Simulation summary

At the HSE06 level, AsGeSbTe (space group R3m, rhombohedral) shows a theoretical E_gap of 0.0 eV.
According to HSE06, BeO2Zn (space group I-42d, tetragonal) has a theoretical smallest direct band-gap energy Eg,dir of 4.60 eV.
According to r2SCANh, Ge5Si (space group C222_1, orthorhombic) has a theoretical E_gap of 1.2 eV.
At the r²SCAN level, B4Mg3O (space group R-3m, rhombohedral) shows an α²F-weighted log-average phonon energy from r2SCAN of 60.9 meV, a λL (clean limit, r2SCAN) of 53 nm, a ξ_clean (r²SCAN) of 31 nm, a r2SCAN superconducting gap anisotropy on the Fermi surface of 151 % and a twice the first moment of the Eliashberg function α²F(ω) in r2SCAN of 3110 meV².